DFT results

methylated a-SiO₂ (SiOCH model, 2.8 Si-CH₃/nm², 1.4 OH/nm²) after the reaction O-H* + MoF₆ → O-MoF₅* + HF, reaction MoF5* + H2 → MoHF4* + HF, supercell area 1.45 nm², p_gas = 10 Pa by transition-state theory on ωB97M-V//r²SCAN+rVV10 (remark: not checked against measurements; one patch of a glass that a learned potential made; the slab may have a lower form) → common logarithm of the net per-site reaction rate in s⁻¹ at 150 °C, competition from other reactions ignored -17.1, common logarithm of the net per-site reaction rate in s⁻¹ at 250 °C, competition from other reactions ignored -13.4, common logarithm of the net per-site reaction rate in s⁻¹ at 350 °C, competition from other reactions ignored -10.9, common logarithm of the net per-site reaction rate in s⁻¹ at 450 °C, competition from other reactions ignored -9.1
IrLaAs (space group I4₁md), relaxed using the r2SCAN functional by LAK + Boltzmann transport with a constant mean free path (remark: not checked against measurements) → transverse ordinary magnetoresistance Δρ/ρ0 (three-axis mean, B × mean free path = 100 T·nm) 1.8 %, transverse ordinary magnetoresistance Δρ/ρ0 (three-axis mean, B × mean free path = 1000 T·nm) 45 %, longitudinal orbital MR ratio [ρ(B) − ρ(0)]/ρ(0) at Bℓ = 100 T nm, three-axis mean 0.48 %, longitudinal orbital MR ratio [ρ(B) − ρ(0)]/ρ(0) at Bℓ = 1000 T nm, three-axis mean 9.3 %
gas-phase dissociation TiF2(NMe2)2 → TiF2(NMe2) + NMe2 by ωB97M-V//ωB97X-D3(BJ) (remark: not checked against measurements) → ΔE_diss(0 K) 3.01 eV
gaseous CHF2CF2CF2 by ωB97M-V//ωB97X-D3(BJ) (remark: not checked against measurements) → AEA 1.95 eV
the reaction CH3CHC(O)CHCHCHCH* + O* → CH2CHC(O)CHCHCHCH* + OH* on Ni(111) by rev-vdW-DF2 → length of the breaking C-H bond in the transition state 1.44 Å, H-O bond length in the transition state (forming bond) 1.16 Å, TS imaginary mode frequency with a frozen slab (absolute value) 1142 cm^-1, net charge on the adsorbate at the saddle point (Bader partitioning) -1.60 e, ZPE correction to the forward barrier -0.16 eV
hydroxylated hexagonal La2O3(0001), with 10.0 OH per nm², C atom (in C2H5S; bonded to 2 H, C and S) of reacted EtSH (split into C2H5S (on La) and H (on O)), coverage 0.83 per nm² by PBEsol ΔSCF on r²SCAN+rVV10 geometries (remark: not checked against measurements; one of several forms of this termination; the surface is metastable, as it has a lower form; other products may be lower; a little less sure, as it converged slowly) → core-level C 1s binding-energy shift (relative to C bonded to 2 H, C and S in gaseous EtSH) -2.49 eV
IGZO (space group P2/m), rhodium incorporated on the gallium sublattice, cation-ordered cell, M = 2 μB at charge 0, M = 1 μB at charge -1 by hybrid DFT (HSE06) (remark: from an extrapolated curve; such barriers missed their lab check, and real ones can be far lower) → classical hole capture barrier at charge -1 from the configuration coordinate diagram 1.07 eV
a shorted capacitor of tetragonal (P4mm) PbTiO3 (001) between Pt(001) electrodes, 17 cation planes thick, ending in PbO, fcc Pt strained to fit the film, abrupt single-domain model, with Ca in place of all the outermost cations at its top interface, polarized away from the top interface, at the interface that the polarization points away from by r²SCAN+rVV10 (remark: not checked against measurements) → out-of-plane separation Δz between the film's outermost cations and the electrode's terminating plane 2.76 Å, interface-plane rumpling on the electrode side 0.36 Å, QTAIM charge per unit area on the closer half of the electrode 0.63 e/nm², avg. Bader charge, outermost film O -1.08 e, maximum protrusion of film oxygen beyond the film's outermost cations 0.64 Å
H-terminated Si(001)-(2×1) except at the reaction site, reaction Si3H8(g) → Si2H5* + SiH3* (dissociative adsorption; Si2H5 goes to the Ge atom and SiH3 to the Si atom) at the two atoms of one dimer (bare Si and bare Ge), periodic surface cell, 2.36 nm² by ωB97M-V//r²SCAN+rVV10 (remark: not checked against measurements) → ΔE_ads before reaction (negative if bound) -0.76 eV, energy change on going from the separated reactants to the product -2.72 eV
gas-phase dissociative electron attachment e⁻ + GaMeBr2 → GaMeBr + Br⁻ by PBE0-D3(BJ)//ωB97X-D3(BJ) (remark: not checked against measurements) → thermochemical threshold at 0 K 0.48 eV
gaseous InEt3, name: triethylindium by binary-encounter-Bethe (BEB) theory on Hartree-Fock orbitals with an ωB97M-V threshold (remark: not checked against measurements) → total electron impact ionisation cross-section at 70 eV 21.6 Å², total electron impact ionisation cross-section at 100 eV 20.9 Å², total electron impact ionisation cross-section at 200 eV 16.7 Å², total electron impact ionisation cross-section at 500 eV 9.84 Å², total electron impact ionisation cross-section at 1000 eV 6.00 Å²
Ce-doped monoclinic HfO₂ (P21/c) with 6.25% of cation sites substituted, epitaxial constraint: polar phase (001), biaxial strain +1%, orientation of lowest energy for this phase, 1 SQS, Hf₃₀Ce₂O₆₄ by DFT (PBEsol) (remark: not checked against measurements) → shortest pseudocubic lattice parameter 5.096 Å, median of the three pseudocubic lattice parameters 5.243 Å, max(apc, bpc, cpc) 5.300 Å